Computed values

Li2ReCl6 (space group R-3) | r2SCAN+rVV10 | calculated band gap 1.75 eV
LaSc2Zn (space group P4/mmm) | MS-PBEl | calculated band gap 0.00 eV
InScLiCa (space group F-43m), in the unit cell of CaMgScIn | DFT-PBEsol | calculated band gap 0.00 eV
elpasolite AlLiK2H6, +1.6% equibiaxial strain in (001) | HSEsol | calculated band gap 3.27 eV
ordered GaP0.2As0.8 (space group I-4m2), -1.6% equibiaxial strain in (001) | DFT-r2SCAN | calculated band gap 1.29 eV [experiment: unstrained GaP0.2As0.8 (alloy, F-43m): band gap 1.65 eV (300 K, direct, electroreflectance)]
RbSi (space group P-62m) | evGW0@PBEsol | calculated band gap 2.58 eV
LiMoTiZr (space group F-43m) | HISS | calculated band gap 0.00 eV
alpha-CdP2, -1% uniaxial deformation along [010] | DFT-r2SCAN | calculated band gap 1.60 eV [experiment: unstrained CdP2 (phase not stated): band gap 1.93 eV (approximate)]
AsPTe3 (space group P2/m) | DFT (LDA) | calculated band gap 0.00 eV
ilmenite-type ZnGeO3 (space group R-3) | DFT-HSE06 | calculated band gap 4.42 eV
Ir2TiSc (space group Cmmm), in the unit cell of ScHfIr2 | DFT-r2SCAN | calculated band gap 0.00 eV
Ga4BAs5 (space group I-4) | DFT-r2SCAN | calculated band gap 1.43 eV
Au3Ru (space group Cmmm) | TPSS | calculated band gap 0.00 eV
ordered Zn0.5Cd0.5AlGaO4 (space group C2/m) | AM05 | calculated band gap 1.88 eV
GaAlAs2 (space group R3m), on the lattice of GaAlP2 | DFT-HSE06 | calculated band gap 0.60 eV
Au7V (space group Fm-3m) | r2SCAN+rVV10 | calculated band gap 0.00 eV